{"formula": "ordered Ga₀.₅Al₀.₅P", "sg": "P4̄m2", "case": "neutral Al vacancy, 32-atom cell, from the pure elements", "xc": "revPBE", "remark": "doubtful: it includes the strain energy of another functional's geometry", "E_form [eV]": 4.69}